Pd2Pt2NiCu3 (No. 99), periodic 1/1 multilayer; GGA-PBEsol; average volume per atom 13 Å³ per atom